DFT results

Compound	Space group	System	Functional	Remark	Result
orthorhombic VZnO₃(100) slab	Pnma	5.1 Å slab	r2SCAN+D3(BJ)	-	magnetic moment 0.20 μB/atom
Mn2Ni2Co	Cm	-	BEEF-vdW	-	magnetic moment 0.57 μB/atom
trigonal Cd₂KRbAs₂	P-3m1	-	GGA-PBEsol	-	atomic volume 30.4 A^3/atom
NiAs-type AlP	-	Mo substituting for Al, on 1 of 24 sublattice sites	HSE	-	D(E) averaged from about 0.4 eV below to about 0.4 eV above E_F 0.103 states/eV per atom; spin polarization near the Fermi level 14.90 %; total spin magnetic moment of the cell 2.605 μ_B; maximum local spin moment 1.867 μ_B
tetragonal InCo₂Nb₂	P4/mbm	-	MS0	doubtful: it includes the strain energy of another functional's geometry	E_f -0.15 eV atom⁻¹
tetragonal Zn₃Fe₄	I4/mmm	-	PBEsol+DMFT	-	maximum PM-phase persistent d-shell moment 1.384 μ_B; maximum short-time (τ = 0) d-shell moment 2.131 μ_B; effective mass enhancement 3.208
β′-Cu₄Ti	-	-	PBEsol+DMFT	-	maximum PM-phase persistent d-shell moment 0.218 μ_B; maximum short-time (τ = 0) d-shell moment 1.685 μ_B; effective mass enhancement 1.183
tetragonal VBa₂O₄	I4/mmm	-	DFT-LDA	-	D(E) averaged from about 0.2 eV below to about 0.2 eV above E_F 0.384 states/eV per atom; spin polarization near the Fermi level 80.70 %; maximum local spin moment 0.677 μ_B
orthorhombic HfFe₂PbO₆	Pmn2₁	-	r²SCAN	not the ground state	magnetic moment 1.00 μB/atom
Nb2Mn3Ge	R-3m	-	SOGGA	-	E_f -0.34 eV atom⁻¹
Pu2Ni2In	P4/mbm	(100) surface, 14.2 Å film	GGA-PBEsol	not the ground state	D(E) averaged from about 0.2 eV below to about 0.2 eV above E_F 3.325 states/eV per atom; spin polarization near the Fermi level 83.84 %; maximum local spin moment 4.924 μ_B
orthorhombic Mo₆WTa₅	Immm	neutral O interstitial defect, cell size N_atoms = 24	GGA-PBEsol	-	D(E) averaged from about 0.4 eV below to about 0.4 eV above E_F 0.544 states/eV per atom